Simulation summary

crystal	system	method	remark	result
O-site N near the a-HfO$_2$/a-InGaZn$_4$O$_7$ interface	6.5 Å deep in the a-InGaZn$_4$O$_7$ layer measured from interface 2, bonded to 1 Ga, 1 In and 2 Zn	TASK	one site in one model; shallow levels aren't counted; includes a wider rearrangement of the stack; a more oxidized form may be more stable	q(E$_F$ = E$_{VBM}$), a-InGaZn$_4$O$_7$ 5 e; stable charge state at the CBM of amorphous InGaZn$_4$O$_7$ -1 e
oxygen-vacancy–nitrogen complex near the interface of an amorphous Al$_2$O$_3$ film on amorphous InGaZn$_4$O$_7$	1.0 Å into the a-InGaZn$_4$O$_7$ from interface 1	hybrid DFT (HSE06)	one site in one model; shallow levels aren't counted; a nearby site is lower; a lower state of another sort isn't counted; includes a wider rearrangement of the stack; a more oxidized form may be more stable	q(E$_F$ = E$_{VBM}$), a-InGaZn$_4$O$_7$ 5 e